Simulation summary

formula  case  method  remark  lower estimate of log10 of the relative uptake rate, Ru(0001) vs. SiOCH, at T = 150 °C  upper estimate of log10 of the uptake rate on Ru(0001) relative to SiOCH at 150 °C
bare Ru(0001) versus methylated amorphous SiO2 (a model of SiOCH), with 2.8 Si-CH3 and 1.4 OH per nm²  initial uptake of (2,4-dimethylpentadienyl)(ethylcyclopentadienyl)ruthenium after the inhibitor 3-hexyne (100 Pa; a full layer wherever it stays), precursor at 10 Pa  transition-state theory on optB88-vdW//r2SCAN+rVV10 (no better than guessing on published processes)  r2SCAN+rVV10 missed its lab check on sticking probabilities; first steps on ideal surfaces, not a film's selectivity; one patch of a glass that a learned potential made; the limits are for a further step that takes 1 s or no time; the slab may have a lower form; this approach missed its lab check on selectivity; uptake on Ru(0001) is rough; uptake on SiOCH may be too low  -14.9  -13.4